r²SCAN predicts that tetragonal Cu2FeAl (#123) has a net magnetic moment μ of 0.00 Bohr magnetons per atom.

r²SCAN predicts that monoclinic Co2PdPt8 (#12) has a net magnetic moment μ of 0.60 Bohr magnetons per atom.

r²SCAN predicts that tetragonal TiNbMn2 (#123) has a net magnetic moment μ of 0.15 Bohr magnetons per atom.

r²SCAN predicts that tetragonal Co4Ni15Ga (#123) has a net magnetic moment μ of 0.90 Bohr magnetons per atom.

r²SCAN predicts that RaLa2CoS5 (I4/mcm) has a net magnetic moment μ of 0.00 Bohr magnetons per atom.

r²SCAN+rVV10 predicts that C22H30CoN12O8 (P-1) has a net magnetic moment μ of 0.04 Bohr magnetons per atom.

r²SCAN+rVV10 predicts that rhombohedral Ba2Rh2Ga (#166) has a net magnetic moment μ of 0.14 Bohr magnetons per atom.

r²SCAN gives orthorhombic LaCoSi2 (#63) a net magnetic moment μ of 0.00 Bohr magnetons per atom.